At the RPBE ΔSCF on r2SCAN+rVV10 geometries level, an I atom (bonded to Hf, and to 3 Co of the surface) of intact adsorbed HfI4 on clean (0001) surface of cobalt (coverage = 1.19/nm2) (remark: not checked against measurements) shows a BE(I 3d5/2) + Φ(adsorbate-free surface) − BE(I 3d5/2, I bonded to Hf in HfI₄ gas) of -1.43 eV.

According to PBEsol ΔSCF on r2SCAN+rVV10 geometries, an I atom (bonded to 2 Ta of the surface) of reacted HI (split into I (on Ta) and H (on Ta)) on uncovered, distorted (100) face of TaN in its cubic phase (coverage = 0.65/nm2) (remark: not checked against measurements; the thin slab distorts; the surface is metastable, as it has a lower form; the slab is probably too thin, so it may be 0.4 eV off; other products may be lower) has a BE(I 3d5/2) + Φ(adsorbate-free surface) − BE(I 3d5/2, I bonded to H in HI gas) of -4.26 eV.

According to r2SCAN ΔSCF on r2SCAN+rVV10 geometries, an I atom (bonded to 2 Ga of the surface) of reacted SiH2I2 (split into SiH2 (on O) and 2 × I (on Ga)) on clean β-Ga₂O₃(010) surface (coverage = 0.73/nm2) (remark: not checked against measurements; the surface is metastable, as it has a lower form; other products may be lower) has an I 3d5/2 core-electron binding energy shift (ΔCEBE) relative to I bound to Si in an isolated SiH₂I₂ molecule of -0.48 eV, an initial-state term of ΔEB(I 3d5/2) relative to I attached to Si in SiH₂I₂ gas of 0.96 eV and a core-hole screening part of the I 3d5/2 CLS relative to I bonded to Si in an isolated SiH₂I₂ molecule of -1.44 eV.

According to HSE06 ΔSCF on r2SCAN+rVV10 geometries, an I atom (bonded to Hf) of intact adsorbed HfI4 on clean (1̄11) face of HfO₂ in the monoclinic phase (coverage = 0.76/nm2) (remark: not checked against measurements) has an I 3d5/2 core-electron binding energy shift (ΔCEBE) relative to I bound to Hf in an isolated HfI₄ molecule of -2.21 eV.